Computed values

crystal, symmetry, system, method, result
Zr4O, R-3, (10-11) surface, r2SCAN, surface energy γ 1.96 J/m²
MoLa2O6, #142, -, r2SCAN, ε∞ (r2SCAN) 4.21